the (001) Ba₄Zn₂O surface (P4/nmm, #129) was studied in r²SCAN (remark: on the first side of (001), N next to Ba, H to O), where its dissociative chemisorption energy of NH₃ with fragments on neighbouring sites at the r²SCAN level equals -0.80 eV.
The (10-10) surface of Ti3V2As3 (P63/mcm) was studied in r²SCAN (remark: on (10−10), N next to V, H to Ti and V), where its dissociative chemisorption energy of NH₃ with fragments on neighbouring sites at the r²SCAN level equals -2.29 eV.
the (001) YMnSi surface (P4/nmm, #129) was studied in r²SCAN (remark: on (001), next to Y), where its dissociative chemisorption energy of NH₃ with fragments on neighbouring sites at the r²SCAN level equals -1.81 eV.
Within r²SCAN, the (210) surface of LiSrAs (Pnma) (remark: on (210), N next to Li and Sr, H to As) is found to have a dissociative chemisorption energy of NH₃ with fragments on neighbouring sites at the r²SCAN level of -1.08 eV.